PET-MAD-S 1.6 (machine-learned potential) run on GaBP2 (space group P3m1), (11-20) surface, 5.2 Å film finished: surface energy γ = 0.80 J m⁻²